Simulation summary

Task: estimate the RPBE on r2SCAN geometries result for vacancy-mediated Be diffusion in hexagonal V2AlC (vanadium aluminum carbide) (P63/mmc) (Al-site substitutional–vacancy pair, vacancy also on the Al site) (remark: the same calculation in r2SCAN missed its lab check; diffusion in real samples may be far faster).
Answer: diffusion activation energy at the equilibrium vacancy concentration, bulk Al reference 3.51 eV

Task: estimate the PBEsol on r2SCAN geometries result for vacancy-mediated Al diffusion in cubic Ni3Si (nickel silicide) (Pm-3m) (Ni-site species + V_Ni pair, chemical-potential range cut off by elemental precipitation or spontaneous vacancies, stability against other compounds not imposed) (remark: the same calculation in r2SCAN missed its lab check; an upper bound; diffusion in real samples may be far faster).
Answer: activation energy for diffusion including vacancy formation in the nickel-rich limit 2.68 eV and activation energy for diffusion including vacancy formation in the silicon-rich limit 1.97 eV

Q: What does optB86b-vdW on r2SCAN geometries give for vacancy-mediated Zr diffusion in trigonal intermetallic Ni2Al3 (P-3m1) (Ni-site species + V_Ni pair, chemical-potential range cut off by elemental precipitation or spontaneous vacancies, stability against other compounds not imposed) (remark: the same calculation in r2SCAN missed its lab check; an upper bound; diffusion in real samples may be far faster)?
A: The activation energy for diffusion including vacancy formation in the nickel-rich limit is 3.77 eV and the activation energy for diffusion including vacancy formation in the aluminum-rich limit is 2.23 eV.

Q: What does r²SCAN give for Y migration by the vacancy mechanism in NbC (Fm-3m) (on Nb's site, paired with a vacancy of Nb, rich limits set by the pure elements or spontaneous vacancies, ignoring other compounds) (remark: this method missed its lab check; diffusion in real samples may be far faster)?
A: The activation energy for diffusion including vacancy formation in the niobium-rich limit is 7.95 eV and the activation energy for diffusion including vacancy formation in the carbon-rich limit is 7.88 eV.

Q: What does optB86b-vdW on r2SCAN geometries give for vacancy-mediated Mg diffusion in hexagonal Pd2Si (palladium silicide) (P-62m) (Pd-site species + V_Pd pair, chemical-potential range cut off by elemental precipitation or spontaneous vacancies, stability against other compounds not imposed) (remark: the same calculation in r2SCAN missed its lab check; the whole cell distorts, so it may depend on the cell's size; diffusion in real samples may be far faster)?
A: The activation energy for diffusion including vacancy formation in the palladium-rich limit is 2.87 eV and the activation energy for diffusion including vacancy formation in the silicon-rich limit is 1.86 eV.

Q: What does PBEsol on r2SCAN geometries give for K migration by the vacancy mechanism in Mo (Im-3m) (on Mo's site, paired with a vacancy of Mo) (remark: the same calculation in r2SCAN missed its lab check on differences between solutes)?
A: The Ea for diffusion, equilibrium cv is 3.83 eV and the activation energy of diffusion at a fixed vacancy concentration is 0.85 eV.

Task: estimate the optB86b-vdW on r2SCAN geometries result for Ta migration by the vacancy mechanism in RuSi (Pm-3m) (on Ru's site, paired with a vacancy of Ru, rich limits set by the pure elements or spontaneous vacancies, ignoring other compounds) (remark: the same calculation in r2SCAN missed its lab check; an upper bound; diffusion in real samples may be far faster).
Answer: activation energy for diffusion including vacancy formation in the ruthenium-rich limit 4.53 eV and activation energy for diffusion including vacancy formation in the silicon-rich limit 3.93 eV

Task: estimate the PBEsol on r2SCAN geometries result for In migration by the vacancy mechanism in TiTaN2 (I41/amd) (an ordered alloy, on N's site, paired with a vacancy of N) (remark: the same calculation in r2SCAN missed its lab check; diffusion in real samples may be far faster).
Answer: equilibrium-vacancy diffusion activation energy with the chemical potential set by N2 3.91 eV

Task: estimate the RPBE on r2SCAN geometries result for vacancy-mediated Co diffusion in orthorhombic Ni2Si (nickel silicide) (Pnma) (Ni-substitutional, in a pair with V_Ni, axes chosen so that c > a > b, rich limits at Δμi = 0 or zero vacancy formation energy, whichever is reached first, without other compounds) (remark: the same calculation in r2SCAN missed its lab check; diffusion in real samples may be far faster).
Answer: activation energy for diffusion including vacancy formation in the nickel-rich limit 2.30 eV and activation energy for diffusion including vacancy formation in the silicon-rich limit 1.52 eV

Q: What does PBEsol on r2SCAN geometries give for vacancy-mediated Sb diffusion in cubic TaC (tantalum carbide) (Fm-3m) (C-site species + V_C pair, chemical-potential range cut off by elemental precipitation or spontaneous vacancies, stability against other compounds not imposed) (remark: the same calculation in r2SCAN missed its lab check; may not be converged with the cell's size; diffusion in real samples may be far faster)?
A: The activation energy for diffusion including vacancy formation in the tantalum-rich limit is 3.43 eV and the activation energy for diffusion including vacancy formation in the carbon-rich limit is 3.86 eV.

Q: What does PBEsol on r2SCAN geometries give for vacancy-mediated Ta diffusion in tetragonal intermetallic Ru2Al3 (I4/mmm) (Al-site species + V_Al pair, chemical-potential range cut off by elemental precipitation or spontaneous vacancies, stability against other compounds not imposed) (remark: the same calculation in r2SCAN missed its lab check; a lower, disordered structure isn't counted; diffusion in real samples may be far faster)?
A: The activation energy for diffusion including vacancy formation in the ruthenium-rich limit is 3.37 eV and the activation energy for diffusion including vacancy formation in the aluminum-rich limit is 4.49 eV.

Task: estimate the PBEsol on r2SCAN geometries result for vacancy-mediated Ge diffusion in orthorhombic Mo2C (molybdenum carbide) (Pbcn) (on the Mo site, paired with a V_Mo, axes a < c < b, rich limits from the pure elements or spontaneous vacancy formation, competing phases ignored) (remark: the same calculation in r2SCAN missed its lab check; diffusion in real samples may be far faster).
Answer: activation energy for diffusion including vacancy formation in the molybdenum-rich limit 5.36 eV and activation energy for diffusion including vacancy formation in the carbon-rich limit 5.06 eV

Q: What does RPBE on r2SCAN geometries give for vacancy-mediated Fe diffusion in hexagonal TaN (tantalum nitride) (P-62m) (Ta-site species + V_Ta pair, chemical-potential range cut off by elemental precipitation or spontaneous vacancies, stability against other compounds not imposed) (remark: the same calculation in r2SCAN missed its lab check; may not be converged with the cell's size; diffusion in real samples may be far faster)?
A: The activation energy for diffusion including vacancy formation in the tantalum-rich limit is 5.80 eV and the activation energy for diffusion including vacancy formation in the nitrogen-rich limit is 3.84 eV.

Q: What does r²SCAN give for K migration by the vacancy mechanism in NbSi2 (P6222) (on Si's site, paired with a vacancy of Si, rich limits set by the pure elements or spontaneous vacancies, ignoring other compounds) (remark: this method missed its lab check; diffusion in real samples may be far faster)?
A: The activation energy for diffusion including vacancy formation in the niobium-rich limit is 1.72 eV and the activation energy for diffusion including vacancy formation in the silicon-rich limit is 2.52 eV.

Q: What does PBEsol on r2SCAN geometries give for Nb migration by the vacancy mechanism in RuAl (Pm-3m) (starting from Nb on Ru's site and a vacancy of Ru, whose lowest pair has Nb moved to Al's site, rich limits set by the pure elements or spontaneous vacancies, ignoring other compounds) (remark: the same calculation in r2SCAN missed its lab check; an upper bound; diffusion in real samples may be far faster)?
A: The activation energy for diffusion including vacancy formation in the ruthenium-rich limit is 4.01 eV and the activation energy for diffusion including vacancy formation in the aluminum-rich limit is 2.76 eV.

Task: estimate the optB86b-vdW on r2SCAN geometries result for vacancy-mediated Cd diffusion in orthorhombic TiSi (titanium silicide) (Pnma) (replacing silicon, paired with a silicon vacancy, axes b < c < a, rich limits from the pure elements or spontaneous vacancy formation, competing compounds not considered) (remark: the same calculation in r2SCAN missed its lab check; an upper bound; diffusion in real samples may be far faster).
Answer: activation energy for diffusion including vacancy formation in the titanium-rich limit 4.10 eV and activation energy for diffusion including vacancy formation in the silicon-rich limit 5.64 eV